{"formula": "tetragonal Sn2HgMgAs4", "sg": "I-4, #82", "xc": "PET-OMat-S (machine-learned potential)", "polycrystalline shear modulus in the Voigt-Reuss-Hill approximation [GPa]": 21.25, "Hill-averaged Young's modulus [GPa]": 55.02, "c11 [GPa]": 62.67, "c12 [GPa]": 36.00, "c13 [GPa]": 35.61, "c33 [GPa]": 61.94}